First-principles data

Task: estimate the transition-state theory with Eckart tunneling on ωB97M-V//ωB97X-D3(BJ) result for the gas-phase abstraction Ta((CH3)3CN)(N(CH3)2)3 + OH → Ta(CH3C(CH2)(CH3)N)(N(CH3)2)3 + H2O (remark: not checked against measurements; overstated, as the saddle lies below the reactants; the pair may be trapped as a complex).
Answer: log10 of the reaction probability per collision (100 °C, high-pressure limit) -3.1, log10 of the reaction probability per collision (200 °C, high-pressure limit) -3.3, log10 of the reaction probability per collision (300 °C, high-pressure limit) -3.4 and log10 of the reaction probability per collision (400 °C, high-pressure limit) -3.4

Task: estimate the transition-state theory with Eckart tunneling on ωB97M-V//ωB97X-D3(BJ) result for the gas-phase protolysis SiHClF2 + HF → SiHF3 + HCl (remark: this method missed its lab check on rates).
Answer: log10 of the reaction probability per collision (100 °C, high-pressure limit) -17.7, log10 of the reaction probability per collision (200 °C, high-pressure limit) -14.9, log10 of the reaction probability per collision (300 °C, high-pressure limit) -13.0 and log10 of the reaction probability per collision (400 °C, high-pressure limit) -11.7